Simulation summary

## rhombohedral CuS₂ (No. 166), neutral point defect Cu_S, 24-atom cell
r²SCAN results
DOS within ~0.4 eV of E_F: 0.392 states/eV per atom

## orthorhombic Co₂TiO₄ (No. 74), point defect Ta_Ti, 1 in 4
GGA-PBEsol results
remark: not the ground state
DOS within ~0.4 eV of E_F: 0.651 states/eV per atom
spin polarization P close to the Fermi level: -68.47 %
M_tot per cell: 22.95 Bohr magnetons
maximum site-projected spin moment: 2.455 Bohr magnetons

## isoferroplatinum (FePt₃)
r2SCAN-L results
remark: not the ground state
DOS within ~0.4 eV of E_F: 0.973 states/eV per atom
spin polarization P close to the Fermi level: -38.50 %
maximum site-projected spin moment: 3.271 Bohr magnetons
measured: ordered moment = 3.3 μB (for Fe)

## tetragonal La₂RuNi₃Si₄ (No. 115)
BEEF-vdW results
DOS within ~0.4 eV of E_F: 0.516 states/eV per atom

## tetragonal Pt₈Te (No. 139), neutral point defect V_Pt (next to 11 Pt and 1 Te), 27-atom cell
GGA-PBEsol results
DOS within ~0.4 eV of E_F: 0.935 states/eV per atom

## orthorhombic TaRhP (No. 62)
OFR2 results
DOS within ~0.4 eV of E_F: 0.574 states/eV per atom

## triclinic In₄Ga₂N₅As (No. 1), neutral point defect Ga_In (site 1 of 4), 24-atom cell
r²SCAN results
DOS within ~0.4 eV of E_F: 0.070 states/eV per atom

## trigonal W₃Mo₃Cr₂N₈ (No. 156), point defect C_N (site 8 of 8), 12.5% C
TASK results
DOS within ~0.4 eV of E_F: 0.432 states/eV per atom

## trigonal Hf₅S₆Te₄ (No. 156), point defect Se_S (site 2 of 6), 1 in 18
rev-vdW-DF2 results
remark: doubtful: the average over energy may be far from the value at the Fermi level itself, and can even change the other way
DOS within ~0.4 eV of E_F: 0.276 states/eV per atom

## Ti2TaMo3 (P3m1)
r²SCAN results
DOS within ~0.4 eV of E_F: 0.961 states/eV per atom

## Fe3Ni4Ga (Fmmm)
r²SCAN results
DOS within ~0.4 eV of E_F: 0.599 states/eV per atom
spin polarization P close to the Fermi level: -48.06 %
maximum site-projected spin moment: 3.043 Bohr magnetons

## monoclinic Mn₂CoPtNi₈ (No. 10)
AM05 results
DOS within ~0.4 eV of E_F: 1.399 states/eV per atom
spin polarization P close to the Fermi level: -20.38 %
maximum site-projected spin moment: 3.153 Bohr magnetons

## tetragonal Ag₄Al₃ (No. 107), point defect Pb_Al (site 1 of 3), 1 in 15
HSE results
DOS within ~0.4 eV of E_F: 0.295 states/eV per atom

## BaIr2O6 (P-31m), neutral O interstitial, 27-atom cell
r²SCAN results
DOS within ~0.4 eV of E_F: 0.550 states/eV per atom

## hexagonal Sc₄InC₂S (No. 187), point defect Si_In, 1 in 4
DFT-LDA results
DOS within ~0.4 eV of E_F: 0.364 states/eV per atom

## tetragonal V₆Ga₂C (No. 139), neutral vanadium on the Ga site, 36-atom cell
HSE results
remark: doubtful: the average over energy may be far from the value at the Fermi level itself, and can even change the other way
DOS within ~0.4 eV of E_F: 0.487 states/eV per atom

## TaZnAl2 (P4/mmm), Sn substituting for Ta, 1 in 8
r2SCAN+D3(BJ)-ATM results
DOS within ~0.4 eV of E_F: 0.361 states/eV per atom

## La2BiS (R-3m), Sr substituting for La, 1 in 14
GGA-PBEsol results
DOS within ~0.4 eV of E_F: 0.450 states/eV per atom

## rhombohedral Ca₂IrB (No. 160)
HSE results
DOS within ~0.4 eV of E_F: 0.490 states/eV per atom

## trigonal VSnS₂Se₂ (No. 164)
rVV10 results
DOS within ~0.4 eV of E_F: 0.420 states/eV per atom
spin polarization P close to the Fermi level: 71.51 %
maximum site-projected spin moment: 1.214 Bohr magnetons

## tetragonal Sc₅Sn₂Sb (No. 140), neutral point defect Hᵢ, 32-atom cell
HSE results
DOS within ~0.4 eV of E_F: 0.812 states/eV per atom

## rhombohedral TiMoC₂ (No. 160)
WC results
DOS within ~0.4 eV of E_F: 0.104 states/eV per atom

## tetragonal Nb₅Pt₄Cu (No. 123), neutral point defect Pt_Cu, 40-atom cell
r²SCAN results
DOS within ~0.4 eV of E_F: 0.663 states/eV per atom

## orthorhombic Ba₂TaAs₃ (No. 63), neutral point defect As_Ta, 24-atom cell
r2SCAN+D3(BJ)-ATM results
DOS within ~0.4 eV of E_F: 0.233 states/eV per atom

## trigonal Mg₃Sc₃CuGe₂ (No. 157), point defect Ga_Ge, 1 in 6
r²SCAN results
DOS within ~0.4 eV of E_F: 0.368 states/eV per atom

## tetragonal SrIrSi (No. 129), neutral point defect V_Sr, 24-atom cell
r²SCAN results
DOS within ~0.4 eV of E_F: 0.474 states/eV per atom

## LaScGa2 (Fm-3m)
r2SCAN+D3(BJ)+SOC results
DOS within ~0.4 eV of E_F: 0.508 states/eV per atom

## L12 TiAl3 (Pm-3m)
MVS results
DOS within ~0.4 eV of E_F: 0.501 states/eV per atom

## monoclinic Pd₆CuIn₅ (No. 12), neutral point defect V_In (site 1 of 3), 24-atom cell
r²SCAN results
DOS within ~0.4 eV of E_F: 0.365 states/eV per atom

## rhombohedral LaPd₄ZnAl₂ (No. 166), neutral point defect Zn_Al, 32-atom cell
HSE results
DOS within ~0.4 eV of E_F: 0.370 states/eV per atom

## monoclinic Ga₄N₂PAs (No. 8)
GGA-PBEsol results
DOS within ~0.4 eV of E_F: 0.104 states/eV per atom

## monoclinic Zr₈C₄O₃ (No. 12), point defect B_C (site 3 of 3), 1 in 8
r²SCAN results
DOS within ~0.4 eV of E_F: 0.315 states/eV per atom